Calculations on Sn2Si2CGe3 (space group Amm2, #38) (2 GPa) with hybrid DFT (HSE06) yield a N(E) within ~0.2 eV of EF of 0.068 states/eV per atom.
Calculations on PdNiCu4 (space group P4/mmm, #123) with SevenNet-l3i5 (machine-learned potential) yield a C44 of 90.87 GPa, a Poisson's ratio (Voigt–Reuss–Hill average) of 0.383, a polycrystalline longitudinal sound velocity of 4.739 km/s, an aggregate shear-wave velocity VS of 2.062 km/s and a Debye temperature from elastic constants of 300.6 K.
Calculations on hafnium digermanide (space group Cmcm, #63) with DFT (LDA) yield a N(E) within ~0.2 eV of EF of 0.264 states/eV per atom.
With DFT (PBEsol), we obtain for Li2GaBS4 (space group I-4, #82) (remark: without LO-TO splitting) a highest optical phonon frequency at Γ of 642 cm⁻¹.
With DFT (PBEsol), we obtain for Li2HgGeS2Te2 (space group C2, #5) a conduction-band effective mass of 0.15 m_e.
With AM05, we obtain for Sc2TaPt3 (space group Immm) a N(E) within ~0.2 eV of EF of 0.546 states/eV per atom.
With DFT (r2SCAN), we obtain for CsRbK2ZnAs2 (space group R3m, #160) a calculated min. direct gap of 1.093 eV.
With mTASK, we obtain for B3As2N (space group Cmc21) a hole effective mass (harmonic mean over directions) of 0.395 m_e.
Calculations on LaInS2 (space group R-3m, #166) with hybrid DFT (HSE06) yield a conduction-band effective mass of 1.15 m_e.
Calculations on BaPtSnGe2 (space group I4mm, #107) with AM05 yield a N(E) within ~0.2 eV of EF of 0.369 states/eV per atom.
Calculations on Sr2InO3Cl (space group P4/nmm, #129) with vdW-DF-C09 yield a mean atomic volume of 17.4 Å³/atom.
With rev-vdW-DF2, we obtain for WAu3 (space group P63/mmc) a N(E) within ~0.2 eV of EF of 0.907 states/eV per atom.